Simulation summary

According to HSE, Mg2ScSn3 in Cmmm (remark: doubtful: it includes the strain energy of another functional's geometry) has an energy of formation of -0.30 eV per atom. At the GGA-PBEsol level, the (11-20) facet of Sr2NiCu3Si2 in P3m1, trigonal (4.1-Å-thick slab) shows a calculated band gap of 0.00 eV.